Calculated properties

DFT (PBEsol) gives ordered Al0.5In0.5N (Pmc21, orthorhombic) an energy of mixing from InN and AlN in the P63mc structure of 35.25 meV/atom.